Calculated properties

[DFT (PBEsol)] Ba3Lu2Se6 (No. 139): E_f = -1.9 eV per atom
[DFT (PBEsol)] Ba2CdF6 (No. 139): calculated minimum vertical band gap = 4.792 eV
[DFT-LDA] Li7Cu (No. 69), on the lattice of Au7Cu: calculated energy band gap = 0.0 eV
[DFT-LDA] HfZr (P-6m2), +3% biaxial strain in the (0001) plane, other dimensions held: lowest optical phonon frequency at Γ (imaginary shown as negative) = 78.34 cm^-1